Simulation summary

crystal & symmetry & system & observed & theory & remark & result \\
\hline
Hf7Ta & Im-3m, cubic & - & - & r2SCAN & - & theoretical density 13.81 g cm⁻³; average distance from each atom to its closest neighbor 3.034 Å; lattice parameter a 7.006 Å; mean Ta–neighbor distance (8 nearest neighbors) 3.034 Å; mean Hf–neighbor distance (8 nearest neighbors) 3.034 Å \\
Ca3Mn2O7 & Cmc21 & Cr substituting for Mn, 1 in 8 & - & r2SCAN+rVV10 & not the ground state & cell spin magnetic moment 23 μ_B; largest local magnetic moment (spin contribution) 2.582 μ_B \\
HfTiSe4 & - & two-dimensional crystal & - & SCAN & - & IP 5.56 eV \\
Rh4Ag5 & I4/mmm & - & - & r2SCAN & doubtful: two programs disagree under PBEsol & k at 589 nm 4.525; optical constant n at 193 nm 0.870 \\
Zr5Se4 (110) surface & I4/m, tetragonal & 7.3 Å slab & - & PBEsol & - & specific surface energy 0.61 J/m2 \\
ZnCrPO5 & P-1 & neutral O vacancy (site 1 of 3), 32-atom cell & - & r2SCAN & - & cell spin magnetic moment 0.000 μ_B; largest local magnetic moment (spin contribution) 2.563 μ_B \\
Ba6FeCoC8 & P-1, triclinic & - & - & HSE06 & doubtful: it includes the strain energy of another functional's geometry & alloy formation enthalpy from the C2/m parent compounds Ba3CoC4 and Ba3FeC4 -22.45 meV atom⁻¹ \\
SnGeSe2 & P21/c, monoclinic & - & - & r2SCAN+rVV10 & - & lattice parameter a 7.916 Å; b-axis length 4.580 Å; unit cell dimension c 11.29 Å \\
Fe6Co3Pt4Ni3 & Cmmm, orthorhombic & Ga_Co defect (next to 8 Fe and 4 Pt), 1 out of 6 & - & r2SCAN & - & electronic density of states near the Fermi level (within about 0.4 eV) 0.552 states/eV per atom; spin polarisation near the Fermi level -56.76 %; cell spin magnetic moment 53.13 μ_B; largest local magnetic moment (spin contribution) 3.209 μ_B \\
Ga4AlN2As3 (11-20) surface & R3m, rhombohedral & 5.5 Å slab & - & PBEsol & - & average distance from each atom to its closest neighbor 2.159 Å; slab thickness between the outermost nuclei 4.648 Å; shortest nearest-neighbor distance 1.854 Å \\
JBW-type SiO2 & - & F_O defect (site 2 of 4), 1 out of 24 & - & r2SCAN & - & cell spin magnetic moment 1 μ_B \\
CaCrP2O7 & P-1, triclinic & neutral v_O defect (site 2 of 7), calculated in a cell of 44 atoms & - & HSE06 & not the ground state & theoretical largest energy gap near the Fermi level 4.077 eV; theoretical highest occupied to lowest unoccupied eigenvalue gap 4.077 eV; cell spin magnetic moment 16 μ_B; largest local magnetic moment (spin contribution) 3.337 μ_B \\
NbOBrI2 & C2/m, monoclinic & neutral Nb_I defect (1-fold site), calculated in a cell of 30 atoms & - & r2SCAN+rVV10 & - & theoretical largest energy gap near the Fermi level 0.444 eV; theoretical highest occupied to lowest unoccupied eigenvalue gap 0.432 eV \\
ZrPd5As & P4/mmm, tetragonal & neutral Zr_i defect, calculated in a cell of 28 atoms & - & MGGAC & - & electronic density of states near the Fermi level (within about 0.4 eV) 0.454 states/eV per atom \\
SnGe7 & P-4m2, tetragonal & neutral v_Ge defect (site 2 of 4), 32-atom host supercell, Ge-rich regime & - & PET-MAD-S 1.6 (machine-learned potential) & - & formation enthalpy 1.76 eV \\
CaY3 & P-6m2, hexagonal & - & - & HSE06 & - & theoretical VBM–CBM gap 0.00 eV \\
ZrTiNb2N4 & P3m1, trigonal & O_N defect (next to 3 Nb and 3 Ti), 1 out of 16 & - & vdW-DF3-opt1 & - & electronic density of states near the Fermi level (within about 0.4 eV) 0.315 states/eV per atom \\
Ag3PSe4 & Pmn21 & (100) surface, 3.9 Å film & - & HLE17 & - & IP 6.48 eV \\
MnFe4Ge3 & Im-3m, cubic & - & - & rVV10 & - & alloy formation enthalpy from the Im-3m parent compounds Mn5Ge3 and Fe5Ge3 -41.17 meV atom⁻¹; polycrystalline Poisson's ratio ν (Hill average) 0.287; polycrystalline longitudinal sound velocity 6.159 km s⁻¹; S-wave velocity of the polycrystalline material 3.366 km s⁻¹; Debye temperature derived from elastic moduli 489.4 K \\
Sc2Cu2In (101) surface & P4/mbm, tetragonal & 12.3 Å slab & - & r2SCAN & doubtful: the cells may differ in a second way, such as a distortion that only some of them made, so their differences needn't come from the stated change & specific surface energy 1.51 J/m2 \\
Pd4Au3 & Immm & (110) surface, 11.4 Å film & - & EAM (force field) & - & specific surface energy 1.24 J/m2 \\
Ca3Ni4In4 (001) surface & I-43m, cubic & 7.7 Å slab & - & PBEsol & - & electronic density of states near the Fermi level (within about 0.2 eV) 0.764 states/eV per atom \\
Pd7Au & Fm-3m, cubic & - & - & HSE06 & - & electronic density of states near the Fermi level (within about 0.4 eV) 1.174 states/eV per atom; elastic modulus C11 141.4 GPa; elastic modulus C12 183.9 GPa; elastic modulus C44 41.09 GPa \\
Zn2SiO4 & R-3, rhombohedral & - & band gap 5.4 eV (willemite) & HISS & - & theoretical largest energy gap near the Fermi level 5.859 eV; theoretical highest occupied to lowest unoccupied eigenvalue gap 5.859 eV \\